At the HSE06 + one-dimensional multiphonon theory level, a substitutional N atom complexed with a substitutional C atom (N_Si–C_Si) in Si-I (N↑ − N↓ equivalent to 1 μB at q = 0 and 0 μB at q = -1) (remark: from an extrapolated curve; other routes probably dominate; such values missed their lab check badly, and real capture can be far faster) shows a hole-capture cross section of the -1 charge state at room temperature, direct multiphonon process of 6.8e-18 cm², a hole-capture cross section of the -1 charge state at 150 K, direct multiphonon process of 2.1e-18 cm², a hole-capture cross section of the -1 charge state at 450 K, direct multiphonon process of 2.5e-17 cm², a direct multiphonon rate coefficient for hole capture at room temperature into the defect with initial charge q = -1 of 1.1e-10 cm³/s and an E_a(σ_p) near 300 K, q = -1 before capture of 0.07 eV.